Calculated properties

[PBEsol on r2SCAN geometries] tungsten disulfide, recoil event initiated on the sulfur sublattice, polytype 2H, knock-on atom with 3 bonds to W, 150-atom box at 0 K, r2SCAN+rVV10 cell parameters, knock-on direction roughly 3° from [000-1] and 128° away from heading toward a bonded neighbor, W atom 4.7 Å ahead lying 0.2 Å off the launch axis, initial kinetic energy 9.09 eV, one simulation (remark: not checked against measurements): trajectory's peak potential energy above that of the defect-free crystal = 8.03 eV
[r2SCAN molecular dynamics] magnesium oxide (Fm-3m, no. 225), recoil event initiated on the oxygen sublattice, single 42.8 eV recoil event, 6 Mg nearest neighbours, 184-atom supercell at 0 K, initial velocity ~3° from [211] and 33° from the vector to one of those neighbours, aimed to miss the Mg atom 1.8 Å ahead by 1.1 Å: potential energy increase ΔU with respect to the ideal lattice after 2.48 fs = 2.28 eV, potential energy increase ΔU with respect to the ideal lattice after 3.98 fs = 6.66 eV, potential energy increase ΔU with respect to the ideal lattice after 5.53 fs = 12.53 eV, potential energy increase ΔU with respect to the ideal lattice after 8.42 fs = 14.75 eV, potential energy increase ΔU with respect to the ideal lattice after 12.42 fs = 17.46 eV, potential energy increase ΔU with respect to the ideal lattice after 19.14 fs = 16.99 eV
[r2SCAN molecular dynamics] molybdenum disulfide, recoil event initiated on the sulfur sublattice, 2H stacking, CN = 3 (Mo), 150-atom cell, 0 K, cell parameters from r2SCAN+rVV10, launched about 3° from a bond line but away from the bonded atom, 98° off the nearest bond, 133° to c, miss distance 0.2 Å from the S atom 4.8 Å in front, one MD trajectory, 9.09 eV PKA: potential energy increase ΔU with respect to the ideal lattice after 38.71 fs = 6.91 eV, potential energy increase ΔU with respect to the ideal lattice after 58.43 fs = 8.11 eV, potential energy increase ΔU with respect to the ideal lattice after 90.28 fs = 8.14 eV, potential energy increase ΔU with respect to the ideal lattice after 132.75 fs = 7.23 eV, potential energy increase ΔU with respect to the ideal lattice after 196.45 fs = 7.31 eV, potential energy increase ΔU with respect to the ideal lattice after 297.31 fs = 7.47 eV
[PBEsol on r2SCAN geometries] ordered In0.5Ga0.5As, recoil event initiated on the arsenic sublattice, CuAu-ordered zinc blende, PKA bonded to 2 Ga and 2 In, 144-atom supercell, 0 K, recoil along [0.53 -1 -0.79], 57° from the nearest bond direction, impact parameter 1.5 Å to the In atom 4.7 Å ahead, single trajectory at E_PKA = 11.9 eV (remark: not checked against measurements): trajectory's peak potential energy above that of the defect-free crystal = 8.37 eV
[r2SCAN molecular dynamics] silica, recoil event initiated on the oxygen sublattice, alpha-quartz phase, 2 bonds to silicon, simulation cell of 180 atoms at 0 K, initial velocity roughly 3° from straight at a bond partner, 3° from head-on to a bonded neighbour and 71° from c, Si atom 1.6 Å forward along the launch line and 0.1 Å off it, one run with recoil energy 51.4 eV (remark: the pseudopotentials are a few % off in the closest collision): potential energy increase ΔU with respect to the ideal lattice after 27.94 fs = 28.96 eV, potential energy increase ΔU with respect to the ideal lattice after 41.18 fs = 35.58 eV, potential energy increase ΔU with respect to the ideal lattice after 63.21 fs = 38.18 eV, potential energy increase ΔU with respect to the ideal lattice after 93.91 fs = 37.95 eV, potential energy increase ΔU with respect to the ideal lattice after 141.69 fs = 34.93 eV, potential energy increase ΔU with respect to the ideal lattice after 209.75 fs = 31.84 eV
[RPBE on r2SCAN geometries] GaN (P63mc), recoiling Ga atom, wurtzite structure, bonded to 4 N, 192-atom cell at 0 K, kicked along [-0.7 1 -0.3 0.12], 50° from pointing at a bonded neighbour, on a line that passes 0.8 Å from the Ga atom 3.1 Å ahead, one trajectory after a recoil of 35.7 eV (remark: not checked against measurements): trajectory's peak potential energy above that of the defect-free crystal = 26.24 eV
[HSE06 on r2SCAN geometries] tungsten diselenide, recoil event initiated on the tungsten sublattice, polytype 2H, knock-on atom with 6 bonds to Se, 150-atom box at 0 K, r2SCAN+rVV10 cell parameters, knock-on direction roughly 3° from [0001] and 48° away from heading toward a bonded neighbor, Se atom 4.9 Å ahead lying 0.2 Å off the launch axis, initial kinetic energy 17.2 eV, one simulation (remark: not checked against measurements): trajectory's peak potential energy above that of the defect-free crystal = 14.62 eV
[r2SCAN] Si2N2O, recoiling O atom, sinoite structure, axes c < b < a, bonded to 2 Si, 200-atom cell at 0 K, kicked along [-0.18 0.26 1], 61° from pointing at a bonded neighbour, on a line that passes 1.3 Å from the N atom 2.5 Å ahead, one trajectory after a recoil of 18.8 eV (remark: not checked against measurements): trajectory's peak potential energy above that of the defect-free crystal = 15.63 eV
[r2SCAN molecular dynamics] GaP (F-43m), recoiling P atom, bonded to 4 Ga, 144-atom cell at 0 K, kicked about 3° off [110], 33° from pointing at a bonded neighbour, on a line that passes 0.2 Å from the P atom 3.9 Å ahead, one trajectory after a recoil of 15.7 eV: potential energy increase ΔU with respect to the ideal lattice after 437.97 fs = 10.22 eV, potential energy increase ΔU with respect to the ideal lattice after 650.37 fs = 8.15 eV
[r2SCAN molecular dynamics] AlN (P63mc), recoiling Al atom, wurtzite structure, bonded to 4 N, 192-atom cell at 0 K, kicked along [-0.52 1 -0.48 0.13], 41° from pointing at a bonded neighbour, on a line that passes 0.4 Å from the Al atom 3.1 Å ahead, one trajectory after a recoil of 61.6 eV: potential energy increase ΔU with respect to the ideal lattice after 36.14 fs = 36.96 eV, potential energy increase ΔU with respect to the ideal lattice after 54.12 fs = 44.64 eV, potential energy increase ΔU with respect to the ideal lattice after 80.07 fs = 42.96 eV, potential energy increase ΔU with respect to the ideal lattice after 121.36 fs = 37.66 eV, potential energy increase ΔU with respect to the ideal lattice after 182.47 fs = 35.61 eV, potential energy increase ΔU with respect to the ideal lattice after 271.26 fs = 31.06 eV
[r2SCAN molecular dynamics] HfO2, recoiling O atom, monoclinic baddeleyite structure, axes a < b < c, β = 99°, bonded to 3 Hf, 192-atom cell at 0 K, kicked along [0.56 1 0.7], 55° from pointing at a bonded neighbour, on a line that passes 0.8 Å from the O atom 2.7 Å ahead, one trajectory after a recoil of 35.7 eV: potential energy increase ΔU with respect to the ideal lattice after 2.71 fs = 1.99 eV, potential energy increase ΔU with respect to the ideal lattice after 3.8 fs = 3.65 eV, potential energy increase ΔU with respect to the ideal lattice after 5.48 fs = 6.64 eV, potential energy increase ΔU with respect to the ideal lattice after 8.44 fs = 10.89 eV, potential energy increase ΔU with respect to the ideal lattice after 12.36 fs = 13.78 eV, potential energy increase ΔU with respect to the ideal lattice after 18.39 fs = 17.93 eV
[PBEsol on r2SCAN geometries] InGaZnO4, recoiling O atom, layered, Ga/Zn-ordered structure, axes b < a < c, bonded to 3 In and 1 Zn, 182-atom cell at 0 K, kicked about 3° off [100], 60° from pointing at a bonded neighbour, on a line that passes 0.9 Å from the In atom 3.9 Å ahead, one trajectory after a recoil of 14.3 eV (remark: not checked against measurements; may depend on the k-points and the cell's size): trajectory's peak potential energy above that of the defect-free crystal = 9.67 eV
[RPBE on r2SCAN geometries] aluminum arsenide (F-43m, no. 216), recoil event initiated on the aluminum sublattice, 144-atom simulation box at 0 K, individual trajectory at recoil energy 10.9 eV, 4 bonded As neighbours, impulse along [-1 1 0.2] at 43° to the direction towards one of them, Al atom 4.0 Å forward along the recoil axis and 0.6 Å off it (remark: not checked against measurements): trajectory's peak potential energy above that of the defect-free crystal = 8.41 eV
[r2SCAN molecular dynamics] boron nitride (F-43m, no. 216), recoil event initiated on the nitrogen sublattice, 184-atom simulation box at 0 K, individual trajectory at recoil energy 56.3 eV, 4 bonded B neighbours, impulse along [0.32 -0.48 1] at 26° to the direction towards one of them, N atom 4.4 Å forward along the recoil axis and 0.6 Å off it: potential energy increase ΔU with respect to the ideal lattice after 25.66 fs = 44.05 eV, potential energy increase ΔU with respect to the ideal lattice after 39.68 fs = 40.33 eV, potential energy increase ΔU with respect to the ideal lattice after 58.62 fs = 33.25 eV, potential energy increase ΔU with respect to the ideal lattice after 87.2 fs = 32.68 eV, potential energy increase ΔU with respect to the ideal lattice after 130.89 fs = 32.55 eV
[PBEsol on r2SCAN geometries] Sb2Te3, recoiling Te atom, tetradymite structure, bonded to 3 Sb, 140-atom cell at 0 K, at r2SCAN+rVV10's lattice, kicked along [-0.48 1 -0.52 -0.01], 46° from pointing at a bonded neighbour, on a line that passes 0.2 Å from the Te atom 4.3 Å ahead, one trajectory after a recoil of 14.3 eV (remark: not checked against measurements): trajectory's peak potential energy above that of the defect-free crystal = 8.72 eV